DFT results

[r²SCAN+SOC] Ta2W3S5Se5 (space group Cm), tellurium incorporated on the selenium sublattice (site 1 of 5), on 1 of 15 sublattice sites: average DOS within approximately ±0.4 eV of the Fermi level = 0.232 states/eV per atom
[HSE] TiTaMo4 (space group Cmmm), (010) slab, 9.5 Å thin film: theoretical electronic band gap = 0.00 eV
[HSE] MgHf2Ni4Al (space group P-3m1), (10-10) slab, 3.6 Å thin film: electron work function = 3.67 eV
[r²SCAN] TaRhZn2 (space group Cmm2): bulk modulus B = 156 GPa
[HSE] ZrAg4 (space group I4/m), (110) surface, 13.9 Å film: average DOS within approximately ±0.2 eV of the Fermi level = 0.303 states/eV per atom
[r²SCAN+SOC] NbMo (space group P4/nmm), (100) slab, 4.5 Å thin film: specific surface energy = 2.65 J m⁻²
[GGA-PBEsol] V2Pt3 (space group I4/mmm), (110) slab, 7.6 Å thin film: average DOS within approximately ±0.2 eV of the Fermi level = 1.205 states/eV per atom
[MACE-MPA-0 (machine-learned potential)] IrCo7 (space group Fm-3m), neutral Co vacancy (next to 10 Co and 2 Ir), 32-atom cell, Ir-rich: E_f = 1.81 eV
[GGA-PBEsol] Zr2TiPd4Sb4 (space group I-42m): electron band mass = 0.35 m_e
[r²SCAN] GaAlAsSb (space group P3m1), neutral missing gallium atom, calculated in a cell of 36 atoms: average outward breathing displacement of the defect's nearest neighbours = -0.113 Å, greatest distance moved by any host atom = 0.435 Å
[HSE03+SOC] Ca2Ir3Si (space group R-3m), arsenic incorporated on the silicon sublattice, on 1 of 4 sublattice sites: average DOS within approximately ±0.4 eV of the Fermi level = 0.525 states/eV per atom
[GGA-PBEsol] Sn5HgSe6 (space group C2/m): cell length a = 7.241 Å, unit-cell parameter b = 12.48 Å, cell parameter along the c axis = 7.232 Å, mass density = 6.826 g/cm3, mean NN distance = 2.943 Å, conventional unit-cell parameter β = 109.3 degrees
[PBEsol+SOC] UAl3 (space group Pm-3m), (111) slab, 12.2 Å thin film (remark: not the ground state; doubtful): magnetization M = 0.41 μB per atom
[LDA] CBiO3 (space group R-3m), sheet, 1 layer: theoretical lowest direct bandgap = 2.457 eV
[PET-OMat-S (machine-learned potential)] In4Ga3N7 (space group R3m), neutral indium antisite on the gallium site (site 1 of 3), 42-atom supercell, elemental reference states: E_f = 0.78 eV
[GGA-PBEsol] orthorhombic CaTiO3 (space group Pnma), (001) surface, 8.0 Å film: EA = 3.90 eV